Simulation summary

DD-RSH-CAM run on HfZrO4 (space group P-1), Be on Zr's site, an ordered alloy (remark: this charge state isn't settled) finished: nearest-neighbor Be-O distance (charge state +2) = 1.56 Å, beryllium displacement from the lattice site in the +2 charge state = 1.13 Å, nearest-neighbor Be-O distance (charge state +1) = 1.52 Å, beryllium displacement from the lattice site in the +1 charge state = 1.27 Å, nearest-neighbor Be-O distance (charge state -2) = 1.52 Å, beryllium displacement from the lattice site in the -2 charge state = 1.07 Å